Calculated properties

formula & symmetry & case & functional & remark & result \\
\hline
wurtzite GaN & P63mc & F on N's site next to Zn on Ga's site, charge 0, spin 1/2, about C1 symmetry, nucleus: Ga with 4 N at 1.94 to 1.95 Å, 3.16 Å from the atom with the most spin & HSE06 & this charge is never the stable one; the isotropic part lacks core polarization & smallest-magnitude principal value of the ⁶⁹Ga hyperfine tensor 73.1 MHz; ⁶⁹Ga A-tensor eigenvalue of intermediate magnitude 73.6 MHz; largest-magnitude principal value of the ⁶⁹Ga hyperfine tensor 83.0 MHz \\
cubic Y2O3 & Ia-3 & oxygen-oxygen pair (O_i–O_i), charge state -2, C1 symmetry & r²SCAN & - & d_min(O–O) at the defect 1.484 Å; mean O–Y bond length (4 bonds, defect O atom nearest to Y) 2.203 Å; total spin moment m_spin 0 Bohr magnetons \\